Calculated properties

* elemental silicon, Si–Sn complex (Si_i–Sn_Si), charge +1, spin 1/2, about Cs symmetry, nucleus: Si with 4 Si at 2.35 to 2.44 Å and 1 Sn at 2.68 Å, 2.43 Å from the atom with the most spin, mean of 2 alike: DD-PBE0 on HSE06 geometries (remark: this charge is never the stable one) atomic spin population (Voronoi partitioning) 0.038 electrons
* bare Mo(110), Cl atom (bonded to 3 Mo of the surface) of reacted ClF3 (split into Cl (on Mo) and 3 × F (on Mo)), coverage 0.89 per nm²: PBEsol ΔSCF on r2SCAN+rVV10 geometries (remark: its lab check passed, but had no case like this; other products may be lower) chlorine 2p3/2 electron binding energy below the Fermi level after calibration against a single experimental peak 199.46 eV
* amorphous SiO2 with 4.1 OH per nm², band of the bend of OH bonded to Si (mixed with the motion of the slab's own bonds; antisymmetric Si-O stretch of OH bonded to Si; the 2nd highest in wavenumber of 4 such; 2 modes per cell), 1.5 nm² cell: PBEsol (remark: not checked against measurements; one small patch, and a learned potential made the glass; rough, from few k-points) per-cell infrared absorption intensity summed over x and y in the surface plane 37 km/mol
* interstitial F at the (103)[010] symmetric tilt grain boundary in C11b MoSi2, one solute atom per 0.99 nm²: r2SCAN (remark: not checked against measurements) solute-induced change in the work of separation per solute atom in the Rice-Wang model, solute staying where cleavage leaves it (negative = embrittling) -4.58 eV, ΔW_sep (solute at its as-cleaved surface site) -0.74 J/m2, E_seg^FS of an interstitial solute from bulk MoSi2, solute kept at its as-cleaved position (negative = bound) -6.20 eV
* WBr5* + Si* → WBr4* + SiBr* on W(110): RPBE//rev-vdW-DF2 (remark: this method puts whole depositions too far uphill) ΔE_r (each adsorbed species calculated separately) -0.50 eV
* a free-standing (010) film of 6 cation layers cut from polar orthorhombic (Pca21) HfO2, polar axis c, with 1 × (O replaced by 2 Cl) on each face per 26 Å² cell: r2SCAN+rVV10 (remark: not checked against measurements) bond length averaged over cation layer 1 as counted from each of the two surfaces 2.204 angstrom, bond length averaged over cation layer 2 as counted from each of the two surfaces 2.132 angstrom, bond length averaged over cation layer 3 as counted from each of the two surfaces 2.132 angstrom
* H⁺ fragment ion production via e⁻ + TeHBr → TeBr + H⁺ + 2e⁻ in the gas phase: CCSD(T)//ωB97X-D3(BJ) (remark: not checked against measurements) 0 K thermochemical threshold energy 16.15 eV
* Si-Ge bond rupture by the OH⁻ anion in aqueous media for the native-oxide-capped SiGe cluster model Si(OSiH3)(GeH3)2-GeH3, associative pathway, 3 additional explicit waters, etchant concentration 1 mol/L: PBE0-D3(BJ)/SMD//B3LYP-D4 (remark: this method missed its lab check) Gibbs energy change ΔG for forming the prereaction complex from the separated reactants at 25 °C 35.4 kJ mol⁻¹, ΔG of the first intermediate (adduct) vs. separated reactants at 25 °C 10.7 kJ mol⁻¹, Gibbs free energy of TS2 (Si–Ge bond cleavage) relative to the separated reactants at 25 °C 16.9 kJ mol⁻¹, relative Gibbs energy ΔG of INT2 (bond cleaved, incoming group bound to the central atom, 25 °C, separated reactants as zero) -3.0 kJ mol⁻¹, free energy of the third activated complex (H transfer) relative to the sum of the individual reactant free energies at 25 °C 0.6 kJ mol⁻¹, Gibbs free energy change from the separated reactants to the product complex at 25 °C -75.6 kJ mol⁻¹
* SiCl3I adsorption on Si-terminated MnP-type RhSi(011), axes ordered b < a < c: optB88-vdW//rev-vdW-DF2 (remark: the same calculation in rev-vdW-DF2 missed its lab check on binding energies) harmonic Gibbs free energy of adsorption at 10 Pa and 200 °C 0.51 eV, harmonic Gibbs free energy of adsorption at 10 Pa and 300 °C 0.77 eV, harmonic Gibbs free energy of adsorption at 10 Pa and 400 °C 1.01 eV
* the gas-phase abstraction Ru(cymene)(tmm) + CH3 → Ru(cyclo[C(C(CH3)2)CHCHC(CH3)CHCH])(tmm) + CH4, cymene: p-cymene, tmm: trimethylenemethane: r2SCAN-D4//ωB97X-D3(BJ) (remark: the same calculation in ωB97M-V missed its lab check on transition metals' reaction enthalpies) H(products) − H(reactants) at 298 K -81.7 kJ mol⁻¹
* amorphous TiO2 film surface with an areal OH density of 4.1/nm², reaction O-H* + HfCl4 → O-HfCl3* + HCl at a full inhibitor layer of butylphosphonic acid (bound by BuPO3H2 + OH* → PC4H10O3* + H2O; 3.4 per nm²), 1.46 nm² surface unit cell: HSE06-D3(BJ)//r2SCAN+rVV10 (remark: not checked against measurements; a surface atom is drawn up, over an unknown barrier; one patch of a glass that a learned potential made; other bonds change too) reaction energy from the separated reactants to the separated products 0.85 eV
* low-density a-InGaZnO4 model with ρ = 4.75 g·cm⁻³, Zn atom (bonded to 4 O at 1.91 to 2.07 Å), quenched structure 4, no defects: r2SCAN with semicore states (remark: such values missed their lab check; a learned potential made the glass) QCC C_Q for Zn-67 21.2 MHz